{"compound": "BaZr(BO3)2 (barium zirconium borate)", "space_group": "R-3c, No. 167", "system": "(01-12) face, top layer O, then a half-occupied layer of Ba and B, from the bulk band edges", "method": "r²SCAN", "E_vac − E_VBM [eV]": 6.3}
{"compound": "(100) orthorhombic barium digermanide surface", "system": "top layer Ba, then Ge, from the bulk band edges", "method": "HSE06", "E_vac − E_VBM [eV]": 2.9}
{"compound": "(01-15) CaAg2(CO3)2 surface", "space_group": "R-3, No. 148", "system": "top layer O, then O and O, from the bulk band edges", "method": "HSE06", "E_vac − E_VBM [eV]": 6.5}
{"compound": "(01-1) AgBSe2 surface", "space_group": "P-1, No. 2", "system": "top layer Se, then Ag, from the bulk band edges", "method": "HSE06", "E_vac − E_VBM [eV]": 5.4}
{"compound": "Li4PbO4 (lithium orthoplumbate)", "space_group": "Cmcm, No. 63", "system": "(111) face, top layer O, then 3 Li, from the bulk band edges", "method": "r²SCAN", "E_vac − E_VBM [eV]": 6.2}
{"compound": "(010) BaCoOS surface", "space_group": "Cmcm, No. 63", "system": "top layer S, then Ba, from the bulk band edges", "method": "r²SCAN", "E_vac − E_VBM [eV]": 4.7}
{"compound": "(110) ordered Sr0.8Ca0.2Te surface", "space_group": "I4/mmm, No. 139", "system": "top layer Sr4CaTe5, then Sr4CaTe5, from the bulk band edges", "method": "HSE06", "E_vac − E_VBM [eV]": 4.9}
{"compound": "(001) ordered CdGe0.5Si0.5P2 surface", "space_group": "I-4, No. 82", "system": "top layer a half-occupied layer of P, then CdGe, from the bulk band edges", "method": "HSE06", "E_vac − E_VBM [eV]": 5.9}